First-principles data

[r²SCAN+rVV10] Ti4VGe3 (C2/c), vanadium-site W, 1 in every 4 substituted: DOS within ~0.4 eV of E_F = 0.744 states/eV per atom
[HSE06] IrPt4Pd3 (C2/m), neutral Pd on the Ir site, 32-site supercell: DOS within ~0.4 eV of E_F = 1.090 states/eV per atom
[PBEsol] TaRhNiCu (I-4m2), Rh-site Ru, dopant: Ru, 20%: DOS within ~0.4 eV of E_F = 0.509 states/eV per atom
[PBEsol] LaAlPb2 (P-3m1): DOS within ~0.4 eV of E_F = 0.556 states/eV per atom, largest normal-mode wavenumber at the simulation cell's Brillouin-zone center = 224.1 cm⁻¹
[GAM] BaPtPd2Ga4 (R-3m), In substituting for Ga (13-fold site), 1 in 16: DOS within ~0.4 eV of E_F = 0.428 states/eV per atom
[r²SCAN+SOC] ZrVCu2Ge4 (P4mm), Ge-site Al (next to 4 Cu and 4 V), 1 in every 16 substituted: DOS within ~0.4 eV of E_F = 0.328 states/eV per atom
[HSE06] TiVC (I41md): DOS within ~0.4 eV of E_F = 0.412 states/eV per atom
[r2SCAN] Y2SbTe (P4/mmm), Ge substituting for Sb, 1 in 8: DOS within ~0.4 eV of E_F = 0.334 states/eV per atom
[r²SCAN-L] Y4SiSb2 (I-42d), Y-site Hf, 1 in every 16 substituted: DOS within ~0.4 eV of E_F = 0.801 states/eV per atom
[HSE12s] δ-AuSn: DOS within ~0.4 eV of E_F = 0.290 states/eV per atom
[r2SCAN] HfNb4C3 (P63/mmc), C-site N (site 2 of 2), dopant: N, 5.56%: DOS within ~0.4 eV of E_F = 0.545 states/eV per atom
[HSE06] ordered In0.75Ga0.25Te (Cmmm), Ga-site Hg, 1 in every 4 substituted: DOS within ~0.4 eV of E_F = 0.354 states/eV per atom
[r2SCAN] TiMo3S6Te2 (P1), neutral Te interstitial, 24-atom cell (remark: doubtful: the cells may differ in a second way, such as a distortion that only some of them made, so their differences needn't come from the stated change): DOS within ~0.4 eV of E_F = 0.336 states/eV per atom
[HSE06] SrMg2Rh2 (I4/mmm), neutral H interstitial, 25-atom cell: DOS within ~0.4 eV of E_F = 0.268 states/eV per atom
[HISS] BaPd2Al3 (P6/mmm), Pd-site Ag, 1 in every 12 substituted: DOS within ~0.4 eV of E_F = 0.494 states/eV per atom
[PBEsol] B8 aluminum monophosphide, P-site Si, dopant: Si, 4.17%: DOS within ~0.4 eV of E_F = 0.223 states/eV per atom
[LDA] W2Mo4RuIr (Pmmm): DOS within ~0.4 eV of E_F = 1.030 states/eV per atom
[HISS] GdRu3B2 (P6/mmm): DOS within ~0.4 eV of E_F = 0.311 states/eV per atom, spin polarization near the Fermi level = 20.14 %, maximum local spin moment = 7.274 μB
[r2SCAN] Si5C (P2/m), Si-site Sb (site 3 of 5), 1 in every 20 substituted: DOS within ~0.4 eV of E_F = 0.102 states/eV per atom
[r²SCAN+D3(BJ)] TaSn3S4Se4 (P2/m), Se-site Br (next to 3 Sn), 1 in every 8 substituted: DOS within ~0.4 eV of E_F = 0.268 states/eV per atom
[HSEsol] ScHfIrCu (F-43m), Ti substituting for Hf, 1 in 8: DOS within ~0.4 eV of E_F = 0.503 states/eV per atom
[r²SCAN+D3(BJ)] NbW3S7Se (Cm): DOS within ~0.4 eV of E_F = 0.263 states/eV per atom
[HSE06] HfMoPt4Si6 (Pm), Si-site Al (next to 2 Hf, 2 Mo and 2 Pt), 1 in every 12 substituted: DOS within ~0.4 eV of E_F = 0.222 states/eV per atom
[r2SCAN] Pd5ZnSe (P4/mmm), Pd-site Ag (12-fold site), 1 in every 20 substituted: DOS within ~0.4 eV of E_F = 0.317 states/eV per atom